Simulation summary

When Mo solute at the Σ = 27 (115)[11̄0] symmetrical tilt boundary in face-centred cubic Cu (sitting substitutionally on Cu positions, solute excess counted as 1.0 solute atoms per nm²) is calculated with r2SCAN + Landauer transport (remark: this method missed its lab check on pure metals' clean boundaries; may depend on the cell's size; what a magnetic solute adds depends strongly on the functional; the functionals differ on the solute's moment; may not be converged; the boundary changed form in its last relaxation), the specific resistance of one spin channel alone (spin up) is 0.737 fΩ m² and the specific resistance of one spin channel alone (spin down) is 0.724 fΩ m².

When the cobalt-containing Σ = 3 (111)[11̄0] symmetrical tilt (coherent twin) boundary in face-centred cubic Ir (sitting substitutionally on Ir positions, solute excess counted as 1.3 solute atoms per nm²) is calculated with r2SCAN + Landauer transport (remark: this method missed its lab check on pure metals' clean boundaries; the functionals differ widely on the added resistance; what a magnetic solute adds depends strongly on the functional; may not be converged), the specific resistance of one spin channel alone (spin up) is 0.386 fΩ m² and the specific resistance of one spin channel alone (spin down) is 0.265 fΩ m².